DFT results

cubic Pb$_2$ZnWO$_6$ (space group Fm-3m, cubic) / r²SCAN / mean electron effective mass 1.41 m_e
monoclinic C$_5$H$_4$Br$_2$OS$_2$ (space group C2/c, monoclinic), under an applied pressure of 1 GPa / HSE06+D3(BJ) / calculated smallest direct gap 3.535 eV / hole mass (harmonic mean over directions) 0.961 m_e
triclinic Ga$_2$Sb$_2$Te$_5$Se (space group P1, triclinic) / mBJ / mean electron effective mass 0.65 m_e
Cd2Hg2STe3 (space group P3m1) / SevenNet-0 (machine-learned potential) / lowest optical phonon at the zone centre (negative if imaginary) 15.41 cm⁻¹
B6As5Sb (space group Cm) / r²SCAN / hole mass (harmonic mean over directions) 0.228 m_e
trigonal Mg$_2$In$_2$O$_3$Te$_2$ (space group P-3m1, trigonal) / HSE06+D3(BJ) / calculated band gap 0.00 eV
orthorhombic La$_2$TaNbO$_8$ (space group Pnc2, orthorhombic), under an applied pressure of 12 GPa / PBEsol (remark: doubtful) / hole mass (harmonic mean over directions) 2.799 m_e
Sc2Ni9Ga (space group P4/mmm), +2.4% biaxial strain in the (001) plane / HSEsol (remark: doubtful) / volume 11.9 Å³/atom